Simulation summary

At the HSE06 level, Ga-doped type-B NiSi₂/Si(111) interface (Ga on Si site) (1.95 × 10¹⁴ atoms per square centimeter) (remark: an idealized interface; the same calculation in r2SCAN failed its lab check) shows a Schottky barrier height for electrons, φBn of 0.99 eV and a p-type SBH of 0.16 eV. At the r2SCAN+rVV10 with HSE06 band edges level, Im-3m Nb(110) on P-4m2 Ga2AsP(100) [zincblende (110)] (remark: this method failed a lab check: a barrier's change between two metals on one substrate) shows an n-type Schottky barrier height of 0.84 eV and a p-type Schottky barrier height of 0.92 eV.